Compound; System; Theory; Remark; Quadrupole coupling C_Q of ⁶⁷Zn [MHz]
amorphous InGaZnO4 (cooled at 3 K/ps); Zn atom (bonded to 4 O at 1.92 to 2.02 Å), defect-free, quenched sample 1; r2SCAN with semicore states; "such values missed their lab check; a learned potential made the glass"; 14.2